Simulation summary

When In3BP2As2 [Pmm2] is calculated with PET-OMAD-S (machine-learned potential) (remark: without LO-TO splitting), the highest zone-center phonon frequency is 575 cm⁻¹.
When Lu2ScNb [Pmm2] is calculated with WC, the density of states within about 0.2 eV of the Fermi level is 1.151 states/eV per atom and the mean Fermi velocity is 2.363 10⁵ m/s.